Computed values

At the PBE0-D3(BJ)/SMD//B3LYP-D4 level, aqueous acid attack by H3O⁺ on cluster-modeled ScN (Sc(OH)F(H2O)-NHSc(OH)2(H2O)) with hydrolytic Sc-N bond rupture (reactants plus 3 explicit H2O, etchant conc. 1 M, hydrolysis route) (remark: this method missed its lab check; includes the metal's uptake of water; the metal may hold too few waters; forms with a further bridge, which can be much lower, were left out) shows a relative Gibbs energy of the pre-reactive complex (25 °C, separated reactants as zero) of -103.6 kJ/mol, a G_rel(TS) referenced to separated reactants, Sc-N bond cleavage plus H transfer, 25 °C of -53.4 kJ/mol and a Gibbs free energy change from the separated reactants to the product complex at 25 °C of -163.9 kJ/mol. According to r2SCAN-D4/SMD//B3LYP-D4, the aqueous cleavage of the Ti-N bond of TiF3-NHTi(OH)3 (a cluster model of the oxidised surface of a nitride of Ti) by HO2⁻ (keeping its O-O bond) (3 further explicit waters, etchant at 1 mol/L, a path on which the metal first binds the new group) (remark: this method missed its lab check; includes the metal's uptake of water; the metal may hold too few waters; forms with a further bridge, which can be much lower, were left out) has a relative Gibbs energy of the pre-reactive complex (25 °C, separated reactants as zero) of -135.5 kJ/mol, a free energy of the Ti–O bond-forming transition state TS1 relative to the isolated reactants at 25 °C of -106.6 kJ/mol, a Gibbs energy change at 25 °C from the separated reactants to the first intermediate (bond uncleaved, metal bearing a new group other than water) of -124.2 kJ/mol, a TS2 free energy referenced to the free reactants (H-transfer step, T = 25 °C) of -124.4 kJ/mol, a second-intermediate free energy referenced to the free reactants (bond not yet broken, entering group other than water bonded to the metal, 25 °C) of -141.5 kJ/mol and a free energy of the third transition state (2 hydrogen transfers) relative to the isolated reactants at 25 °C of -154.8 kJ/mol. According to ωB97M-V/SMD//B3LYP-D4, HF attack on a Zr(OH)3-OZr(OH)3 cluster representing ZrO2 with Zr–O bond rupture in aqueous medium (1 M etchant, 2 more waters treated explicitly, bond from the metal to the incoming group forms first) (remark: this method missed its lab check; includes the metal's uptake of water; the metal may hold too few waters; forms with a further bridge, which can be much lower, were left out) has a relative Gibbs energy of the pre-reactive complex (25 °C, separated reactants as zero) of -43.2 kJ/mol, a free energy of the Zr–F bond-forming transition state TS1 relative to the isolated reactants at 25 °C of -29.1 kJ/mol, a Gibbs energy change at 25 °C from the separated reactants to the first intermediate (bond uncleaved, metal bearing a new group other than water) of -101.3 kJ/mol, a TS2 free energy referenced to the free reactants (H-transfer step, T = 25 °C) of -45.3 kJ/mol, a second-intermediate free energy referenced to the free reactants (bond not yet broken, entering group other than water bonded to the metal, 25 °C) of -105.7 kJ/mol and a G_rel of the 3rd TS (Zr-O bond-breaking step, T = 25 °C, zero at isolated reactants) of -54.0 kJ/mol. According to PBE0-D3(BJ)/SMD//B3LYP-D4, the aqueous cleavage of the Si-O bond of Si(CH3)2(OH)-OSi(OH)3 (a cluster model of a low-k organosilicate) by HF with H3O⁺ (3 further explicit waters, etchant at 1 mol/L, its parts already together, direct path with no adduct) (remark: this method missed its lab check) has a relative Gibbs energy of the pre-reactive complex (25 °C, separated reactants as zero) of 5.3 kJ/mol and a Gibbs free energy change from the separated reactants to the product complex at 25 °C of 1.7 kJ/mol.